First-principles data

According to DFT (PBE), a film with its surfaces parallel to the (10$\bar{1}$0) planes of MgO (thickness ≈ 12 Å, Ni substituted for the outermost Mg) has a DOS within ~0.2 eV of E$_{F}$ of 0.284 states/eV per atom.

At the DFT (PBEsol) level, hexagonal ZrMoN$_{2}$ (space group P$\bar{6}$m2, no. 187) shows a DOS within ~0.2 eV of E$_{F}$ of 0.427 states/eV per atom and an average Fermi velocity of 4.593 10⁵ m/s.